Simulation summary

compound & symmetry & functional & result \\
\hline
RbKFeCl4 & P21 & r²SCAN+U+rVV10 & volume per atom 29.5 Å³/atom \\
SnAgY3Se7 & P6_3 & r2SCAN & enthalpy of formation -1.45 eV per atom \\
Na2SO4 & Cmcm & r2SCAN & conduction-band effective mass along b 0.53 mₑ; electron effective mass m_e* along the c direction 0.53 mₑ; electron mass parallel to the a-axis 0.54 mₑ \\
Hf3Pt4 & R-3 & r2SCAN & Drude plasma frequency 2.75 eV; RMS Fermi velocity 3.25 ×10⁵ m/s; product of resistivity and mean free path 22.8 ×10⁻¹⁶ Ω m²; minimum plasma energy ħω_p 2.48 eV; Drude plasma energy (maximum over directions) 3.23 eV; ρλ product along the best axis 17.2 ×10⁻¹⁶ Ω m² \\
MnAgS2 & Cm & r2SCAN & mean Bader charge on silver atoms 0.44 e; mean Bader charge on manganese atoms 1.34 e; mean Bader charge on sulfur atoms -0.89 e \\
KCsSiTe2Se & C2/m & r²SCAN+rVV10 & centroid of the occupied Te 5s PDOS (E_VBM = 0) -10.28 eV; electron occupation of the 5p subshell per tellurium atom 4.7; centroid of the occupied Te 5p PDOS (E_VBM = 0) -1.64 eV; electron occupation of the 4p subshell per selenium atom 4.9; centroid of the occupied Se 4p PDOS (E_VBM = 0) -1.66 eV \\
Os6Yb4O19 & I23 & r2SCAN & computed electronic band gap E_g with SOC included 0.00 eV \\
Cu2ZrTe2Se & C2/m & r2SCAN & density-of-states mass of conduction electrons 1.4 mₑ; N_C (300 K) 4e+19 cm⁻³; energy of the next conduction band above the lowest one 0.44 eV; effective mass of holes 0.35 mₑ; m_dh* 0.55 mₑ; effective DOS N_v (T = 300 K) 1e+19 cm⁻³ \\
NbBiSr2O6 & P4mm & r2SCAN & mean Bader charge on strontium atoms 1.65 e; mean Bader charge on bismuth atoms 1.92 e; mean Bader charge on niobium atoms 2.75 e; mean Bader charge on oxygen atoms -1.33 e \\
Ba4Fe2WMoO12 & C2 & HSE06 & computed electronic band gap E_g with SOC included 1.59 eV \\
Cs4Re6(CN)4S9 & P-1 & HSE06 & computed E_g (direct) 2.27 eV; computed electronic band gap E_g with SOC included 2.10 eV; computed minimum direct band gap with spin-orbit coupling 2.17 eV \\
TlNa2Sb & Fm-3m & r2SCAN & r2SCAN band gap without spin-orbit coupling 0.77 eV \\
Al2CuTi & P4/mmm & r2SCAN & Drude plasma frequency 4.72 eV; RMS Fermi velocity 4.88 ×10⁵ m/s; product of resistivity and mean free path 11.8 ×10⁻¹⁶ Ω m²; minimum plasma energy ħω_p 3.77 eV; Drude plasma energy (maximum over directions) 5.12 eV; ρλ product along the best axis 10.3 ×10⁻¹⁶ Ω m² \\
CrCaO3 & P-1 & r²SCAN+U & volume per atom 11.6 Å³/atom \\
Au6Mn & P4/mmm & r2SCAN & total DOS at the Fermi energy calculated with SOC 0.33 per eV per atom \\
ZnTlLiBr4 & P2_1/m & r²SCAN+rVV10 & E(VB) − E(VB−1) 0.00 eV \\
Co2YSiP & I4mm & r2SCAN & average interband ε₂ between 800 and 2500 nm 23 \\
Mn2LiP3O10 & P2_1/m & r²SCAN+U & electron effective mass m* 0.52 mₑ \\
C4H5BK2O7 & P2_12_12_1 & r²SCAN+rVV10 & enthalpy of formation -1.30 eV per atom \\
Mn3Zr2 & Fdd2 & r2SCAN & volume per atom 18.0 Å³/atom \\
Ni2YbH6 & P6/mmm & r2SCAN & reflectivity (450 nm) 27 %; reflectivity (550 nm) 19 %; reflectivity (633 nm) 20 %; reflectivity (650 nm) 21 % \\
SnAl4Te7 & Pmn2_1 & r²SCAN+rVV10 & minimum aluminum–tellurium bond distance d_min 2.56 Å; minimum tin–tellurium bond distance d_min 2.96 Å \\
C16H13NO3S & P-1 & r²SCAN+rVV10 & average QTAIM atomic volume of C 10.4 Å^3; average QTAIM atomic volume of H 6.2 Å^3; average QTAIM atomic volume of O 17.3 Å^3; average QTAIM atomic volume of N 15.7 Å^3; average QTAIM atomic volume of S 5.8 Å^3 \\
RhFeMnGe & Pmn2_1 & r2SCAN & minimum iron–germanium bond distance d_min 2.55 Å; minimum manganese–rhodium bond distance d_min 2.56 Å; minimum rhodium–germanium bond distance d_min 2.56 Å \\
V-phase Al5Cu6Mg2 & - & r2SCAN & reflectivity (450 nm) 69 %; reflectivity (550 nm) 64 %; reflectivity (633 nm) 59 %; reflectivity (650 nm) 59 % \\
NiMoO(PO4)2 & Pnma & r²SCAN+U & magnetic polarization J 0.14 T \\
Au3Rb3Sb2 & R-3m & GW (G0W0@r²SCAN) & computed E_g (direct) 2.02 eV; spectral weight of the quasiparticle peak at the VBM 0.76; quasiparticle renormalization factor Z at the CBM 0.79; computed electronic band gap E_g with SOC included 1.77 eV; computed minimum direct band gap with spin-orbit coupling 1.97 eV \\
OsBa2O6 & Fm-3m & r2SCAN & volume per atom 15.4 Å³/atom \\
TcPb3O6 & Cmc2_1 & r²SCAN+rVV10 & density-of-states mass of conduction electrons 2.5 mₑ; N_C (300 K) 9.8e+19 cm⁻³; splitting between the lowest CB and the next like-spin CB 0.00 eV; effective mass of holes 7.2 mₑ; m_dh* 6.4 mₑ; effective DOS N_v (T = 300 K) 4.1e+20 cm⁻³ \\
BaCaZr2O6 & Imm2 & HSE06 & computed E_g (direct) 5.31 eV; computed electronic band gap E_g with SOC included 5.24 eV \\
C6H12Cl2HgN4O3 & P-1 & r²SCAN+rVV10 & enthalpy of formation -0.47 eV per atom \\
AgCoPdO4 & Imma & r²SCAN+U & enthalpy of formation -0.74 eV per atom \\